First-principles data

Task: estimate the rev-vdW-DF2 result for K2PtS2 (Cmc21, No. 36).
Answer: hole mass (harmonic mean over directions) 1.893 m_e

Task: estimate the r²SCAN+D3(BJ)-ATM result for CdInPSe (R3m, No. 160).
Answer: hole mass (harmonic mean over directions) 0.185 m_e

Q: What does HISS give for Sr2TiPbO6 (Fm-3m, No. 225)?
A: The calculated band gap is 4.21 eV.

Q: What does HSE06 give for Ti2NAs (R3m)?
A: The density of states within about 0.2 eV of the Fermi level is 0.143 states/eV per atom.